Simulation summary

Crystal & Space group & System & Method & Result & measured \\
\hline
PbSiGe$_{2}$ & P3m1 & - & r²SCAN & frequency of the lowest Γ-point optical mode (negative values denote imaginary frequencies) 31.37 1/cm & - \\
HgCd$_{3}$S$_{2}$Se$_{2}$ & P3m1 & under biaxial strain of +3% in the (0001) plane & SevenNet-l3i5+D3(BJ) (machine-learned potential) & frequency of the lowest Γ-point optical mode (negative values denote imaginary frequencies) 24.05 1/cm & - \\
Ba2ScSbO6 & P4/mmm & - & r²SCAN & frequency of the lowest Γ-point optical mode (negative values denote imaginary frequencies) 97.53 1/cm & - \\
lithium beryllium arsenide (LiBeAs) & P4/nmm & under biaxial strain of +1.5% in the (110) plane & PBEsol+D3(BJ) & frequency of the lowest Γ-point optical mode (negative values denote imaginary frequencies) 110.8 1/cm & - \\
ruthenium cobalt silicide (RuCoSi$_{4}$) & R$\bar{3}$m & - & PET-OMat-S (machine-learned potential) & frequency of the lowest Γ-point optical mode (negative values denote imaginary frequencies) 118.1 1/cm & - \\
HfSnSi$_{2}$O$_{8}$ & I$\bar{4}$m2 & under biaxial strain of -1.2% in the (001) plane & MACE-MPA-0 (machine-learned potential) & frequency of the lowest Γ-point optical mode (negative values denote imaginary frequencies) 127.3 1/cm & - \\
SnGe$_{2}$TiO$_{8}$ & Cmm2 & - & rigid-ion Morse (force field) & frequency of the lowest Γ-point optical mode (negative values denote imaginary frequencies) 179.7 1/cm & - \\
Sb2Te3 & R-3m & +2% biaxial strain in the (0001) plane, other dimensions held & PBE+D3(BJ) & frequency of the lowest Γ-point optical mode (negative values denote imaginary frequencies) 48.80 1/cm & - \\
CuAu-I ordered InGaAs$_{2}$ & - & - & PBE+D3(BJ) & frequency of the lowest Γ-point optical mode (negative values denote imaginary frequencies) 59.27 1/cm & - \\
BaMg2Bi2 & P-3m1 & +3% biaxial strain in the (0001) plane, other dimensions held & PET-OMAD-S+D3(BJ) (machine-learned potential) & frequency of the lowest Γ-point optical mode (negative values denote imaginary frequencies) 49.77 1/cm & - \\
ZrPCl & P3m1 & under biaxial strain of -2.4% in the (0001) plane & LDA & frequency of the lowest Γ-point optical mode (negative values denote imaginary frequencies) 146.8 1/cm & - \\
InGaAl2N4 & P3m1 & - & MACE-MPA-0 (machine-learned potential) & frequency of the lowest Γ-point optical mode (negative values denote imaginary frequencies) 86.08 1/cm & - \\
Zn$_{7}$S$_{6}$Se & Imm2 & - & Stillinger-Weber (force field) & frequency of the lowest Γ-point optical mode (negative values denote imaginary frequencies) 49.01 1/cm & - \\
NaNO3 & R32 & +6.75% shear strain between [1-100] and [0001] & PBE & frequency of the lowest Γ-point optical mode (negative values denote imaginary frequencies) 44.29 1/cm; direction-averaged optical dielectric constant 2.200; mean long-wavelength refractive index 1.483 & unstrained NaNO3 (nitratine, R-3c): refractive index 1.5 (at 589 nm, mean refractive index) \\
Mn2SSe & R-3m & +4.5% biaxial strain in the (0001) plane & PBEsol & frequency of the lowest Γ-point optical mode (negative values denote imaginary frequencies) 83.97 1/cm & - \\
calcium titanium lead oxide (Ca$_{2}$TiPbO$_{6}$) & Fm$\bar{3}$m & - & WC & frequency of the lowest Γ-point optical mode (negative values denote imaginary frequencies) -245.6 1/cm & - \\
AlB2-type ScB$_{2}$ & - & uniaxial strain ∥ [1$\bar{1}$00]: -1.5%, transverse dimensions constant & MACE-MPA-0 (machine-learned potential) & frequency of the lowest Γ-point optical mode (negative values denote imaginary frequencies) 376.0 1/cm & - \\
indium gallium aluminum phosphide (In$_{2}$Ga$_{4}$AlP$_{7}$) & Imm2 & - & GFN1-xTB (tight binding) & frequency of the lowest Γ-point optical mode (negative values denote imaginary frequencies) 42.12 1/cm & - \\
HgPd2Sc & Fm-3m & using the Pd2AuHg cell parameters & SevenNet-l3i5 (machine-learned potential) & frequency of the lowest Γ-point optical mode (negative values denote imaginary frequencies) 80.95 1/cm & - \\
VSi$_{2}$C$_{2}$Sn & P3m1 & - & MACE-MPA-0 (machine-learned potential) & frequency of the lowest Γ-point optical mode (negative values denote imaginary frequencies) -50.01 1/cm & - \\
HgSTe$_{4}$ & Pmmn & - & PBEsol & frequency of the lowest Γ-point optical mode (negative values denote imaginary frequencies) -43.90 1/cm & - \\
wurtzite SiC & - & under biaxial strain of -1.2% in the (10$\bar{1}$0) plane & PET-MAD-S 1.6 (machine-learned potential) & frequency of the lowest Γ-point optical mode (negative values denote imaginary frequencies) 260.8 1/cm & - \\
tantalum niobium carbide (TaNbC$_{2}$) & P$\bar{6}$m2 & - & PET-MAD-S 1.6 (machine-learned potential) & frequency of the lowest Γ-point optical mode (negative values denote imaginary frequencies) 188.4 1/cm & - \\
SnSi$_{5}$Ge$_{6}$ & Cm & - & MACE-MPA-0 (machine-learned potential) & frequency of the lowest Γ-point optical mode (negative values denote imaginary frequencies) 62.44 1/cm & - \\
Cs2ClBr & P4/mmm & +2.4% biaxial strain in the (001) plane & PBE+D3(BJ) & frequency of the lowest Γ-point optical mode (negative values denote imaginary frequencies) 31.99 1/cm & - \\
CoNiSi4 & P4/mmm & +1% biaxial strain in the (001) plane & PET-MAD-S 1.6 (machine-learned potential) & frequency of the lowest Γ-point optical mode (negative values denote imaginary frequencies) 191.1 1/cm & - \\
WSSe & - & sheet & PBEsol & frequency of the lowest Γ-point optical mode (negative values denote imaginary frequencies) 201.9 1/cm & - \\
tungsten molybdenum selenide (WMoSe$_{4}$) & Pmmn & uniaxial strain ∥ [010]: +1%, transverse dimensions constant & GFN1-xTB (tight binding) & frequency of the lowest Γ-point optical mode (negative values denote imaginary frequencies) 18.90 1/cm & - \\
cinnabar-type HgTe & - & - & PBE+D3 & frequency of the lowest Γ-point optical mode (negative values denote imaginary frequencies) 22.49 1/cm & - \\
half-Heusler HfNiSi & - & uniaxial strain ∥ [001]: +2.25%, transverse dimensions constant & RPBE & frequency of the lowest Γ-point optical mode (negative values denote imaginary frequencies) 225.8 1/cm & - \\
Al2GaP2As & Cm & - & GFN1-xTB (tight binding) & frequency of the lowest Γ-point optical mode (negative values denote imaginary frequencies) 64.75 1/cm & - \\
La2FeTiO6 & P4/mmm & - & CHGNet 0.3.0 (machine-learned potential) & frequency of the lowest Γ-point optical mode (negative values denote imaginary frequencies) -109.7 1/cm & - \\